With r2SCAN meta-GGA, we obtain for Sr2MgPt7P3 (I-4m2) a CIELAB lightness of 78, an a* coordinate in CIELAB color space of 1, a b* value of 7 and a chroma C* of 7.
With r2SCAN meta-GGA, we obtain for Sc3RhAl2 (P4/mmm) a CIELAB lightness of 80, an a* coordinate in CIELAB color space of -3, a b* value of 7 and a chroma C* of 8.
With r2SCAN+rVV10, we obtain for Ca3Y3ScSe8 (R-3m) a CIELAB lightness of 44, an a* coordinate in CIELAB color space of -1, a b* value of -10 and a chroma C* of 10.
Calculations on LaSnSe (I4/mmm) with r2SCAN+rVV10 yield a CIELAB lightness of 64, an a* coordinate in CIELAB color space of 2, a b* value of -5 and a chroma C* of 6.
With r2SCAN meta-GGA, we obtain for LuAu3Al7 (R-3c) a CIELAB lightness of 81, an a* coordinate in CIELAB color space of 0.00, a b* value of 0.00 and a chroma C* of 1.
Calculations on Ca2Pt3Zn (R-3m) with r2SCAN meta-GGA yield a CIELAB lightness of 77, an a* coordinate in CIELAB color space of 3, a b* value of 1 and a chroma C* of 3.
With r2SCAN meta-GGA, we obtain for Zr2FeRh (P4/mmm) a CIELAB lightness of 76, an a* coordinate in CIELAB color space of 1, a b* value of 2 and a chroma C* of 2.
With r2SCAN meta-GGA, we obtain for Hf5NbZn4 (P4/mmm) a CIELAB lightness of 78, an a* coordinate in CIELAB color space of 1, a b* value of 1 and a chroma C* of 1.
With r2SCAN meta-GGA, we obtain for ordered SrIn0.5Ga0.5 (P4/mmm) a CIELAB lightness of 79, an a* coordinate in CIELAB color space of 6, a b* value of -7 and a chroma C* of 9.
With r2SCAN meta-GGA, we obtain for V3MoB4 (Pmm2) a CIELAB lightness of 78, an a* coordinate in CIELAB color space of 3, a b* value of 7 and a chroma C* of 8.
Calculations on PdPtCuAg (R3m) with r2SCAN meta-GGA yield a CIELAB lightness of 82, an a* coordinate in CIELAB color space of 0.00, a b* value of 3 and a chroma C* of 3.
Calculations on Y2Ni2Ge (C2/c) with r2SCAN meta-GGA yield a CIELAB lightness of 76, an a* coordinate in CIELAB color space of 3, a b* value of 2 and a chroma C* of 3.
Calculations on Sr3Rh2Sn7 (Cmmm) with r2SCAN meta-GGA yield a CIELAB lightness of 75, an a* coordinate in CIELAB color space of 4, a b* value of 1 and a chroma C* of 4.
Calculations on MgTiPtGa (F-43m) with r2SCAN meta-GGA yield a CIELAB lightness of 71, an a* coordinate in CIELAB color space of 8, a b* value of -2 and a chroma C* of 9.
Calculations on Sc8CP3S3 (R-3m) with r2SCAN meta-GGA yield a CIELAB lightness of 59, an a* coordinate in CIELAB color space of -6, a b* value of -9 and a chroma C* of 11.
Calculations on ScTe2 (Immm) with r2SCAN+rVV10 yield a CIELAB lightness of 67, an a* coordinate in CIELAB color space of 1, a b* value of -6 and a chroma C* of 6.
Calculations on La2Pd6GeB (R-3m) with r2SCAN meta-GGA yield a CIELAB lightness of 75, an a* coordinate in CIELAB color space of -1, a b* value of 6 and a chroma C* of 6.
Calculations on Au3Ga2Al (Pmmn) with r2SCAN meta-GGA yield a CIELAB lightness of 86, an a* coordinate in CIELAB color space of -1, a b* value of -2 and a chroma C* of 2.
With r2SCAN meta-GGA, we obtain for SrRh2Ga3 (Cmcm) a CIELAB lightness of 78, an a* coordinate in CIELAB color space of 0.00, a b* value of 9 and a chroma C* of 9.
With r2SCAN meta-GGA, we obtain for YRu2AlC (Cmcm) a CIELAB lightness of 76, an a* coordinate in CIELAB color space of 2, a b* value of 1 and a chroma C* of 3.
With r2SCAN meta-GGA, we obtain for TiZn2Al (P4/mmm) a CIELAB lightness of 75, an a* coordinate in CIELAB color space of -4, a b* value of 5 and a chroma C* of 6.
Calculations on B2 PdIn with r2SCAN meta-GGA yield a CIELAB lightness of 71, an a* coordinate in CIELAB color space of 1, a b* value of 0.00 and a chroma C* of 1.
With r2SCAN meta-GGA, we obtain for Zr4GeAs (P4/mcc) a CIELAB lightness of 77, an a* coordinate in CIELAB color space of 2, a b* value of 3 and a chroma C* of 4.
With r2SCAN meta-GGA, we obtain for ScSnH (P-6m2) a CIELAB lightness of 76, an a* coordinate in CIELAB color space of -3, a b* value of -2 and a chroma C* of 3.
Calculations on BaPd4Si2 (P4_2/mnm) with r2SCAN meta-GGA yield a CIELAB lightness of 77, an a* coordinate in CIELAB color space of 2, a b* value of 1 and a chroma C* of 2.
Calculations on FeTi6N4 (Cmcm) with r2SCAN meta-GGA yield a CIELAB lightness of 78, an a* coordinate in CIELAB color space of 1, a b* value of 2 and a chroma C* of 3.
With r2SCAN meta-GGA, we obtain for LaPd5As2 (Immm) a CIELAB lightness of 74, an a* coordinate in CIELAB color space of -1, a b* value of 3 and a chroma C* of 3.
With r2SCAN meta-GGA, we obtain for CaY2Pd9 (P4/mmm) a CIELAB lightness of 75, an a* coordinate in CIELAB color space of -5, a b* value of -6 and a chroma C* of 8.
Calculations on Zr2AgAu (P4mm) with r2SCAN meta-GGA yield a CIELAB lightness of 80, an a* coordinate in CIELAB color space of 1, a b* value of -5 and a chroma C* of 5.
With r2SCAN meta-GGA, we obtain for Cu2Ag2AuZn2 (C2/m) a CIELAB lightness of 92, an a* coordinate in CIELAB color space of 0.00, a b* value of 27 and a chroma C* of 27.
With r2SCAN meta-GGA, we obtain for CaIrGe3 (I4mm) a CIELAB lightness of 77, an a* coordinate in CIELAB color space of 7, a b* value of 4 and a chroma C* of 9.
Calculations on Sr3Ga2Al4 (C2/m) with r2SCAN meta-GGA yield a CIELAB lightness of 81, an a* coordinate in CIELAB color space of -2, a b* value of 0.00 and a chroma C* of 2.